Calculated properties

When a C atom (in a molecule with no bond to the surface; bonded to 3 F and C; one of 2 alike) of intact adsorbed hexafluoroacetylacetone (enol) on CH3-functionalized a-SiO2 with 4.1 Si-CH3 sites per nm² (adsorbate coverage of 0.69 per nm²) is calculated with r2SCAN on r2SCAN+rVV10 geometries (remark: one small patch, and a learned potential made the glass; at best metastable, as a reacted form is lower), the Bader charge of C (ground state) is 1.86 e, the Bader charge of C (with the core hole, counting its charge) is 0.92 e, the adsorbate's gain of Bader electrons with the core hole (which overstates the charge transfer) is 0.05 and the range of the initial-state C 1s shifts over the like atoms (highest less lowest) is 0.32 eV.

When a C atom (bonded to H and 2 C, and to Mo of the surface; one of 2 alike) of intact adsorbed Pt(MeCp)Me3 on pristine molybdenum (110) substrate (adsorbate coverage of 0.89 per nm²) is calculated with r2SCAN on r2SCAN+rVV10 geometries (remark: partly dissociated, with a bond stretched by over 18%), the Bader charge of C (ground state) is -0.20 e, the Bader charge of C (with the core hole, counting its charge) is -1.28 e, the adsorbate's gain of Bader electrons with the core hole (which overstates the charge transfer) is 0.78 and the range of the initial-state C 1s shifts over the like atoms (highest less lowest) is 0.24 eV.